Simulation summary

Compound & Symmetry & System & Theory & PKA displacement at t = 78.31 fs [Å] & PKA displacement at t = 115.21 fs [Å] & PKA displacement at t = 175.62 fs [Å] & PKA displacement at t = 258.12 fs [Å] & PKA displacement at t = 385.62 fs [Å] & PKA displacement at t = 573.12 fs [Å] \\
\hline
gallium antimonide GaSb & F4̄3m, #216 & Sb recoil, bonded to 4 Ga, 144-atom cell at 0 K, kicked along [-0.2 -1 -0.57], 29° from pointing at a bonded neighbour, on a line that passes 1.3 Å from the Ga atom 2.3 Å ahead, one trajectory after a recoil of 14.3 eV & r²SCAN molecular dynamics & 2.31 & 2.76 & 2.89 & 2.77 & 2.08 & 0.96 \\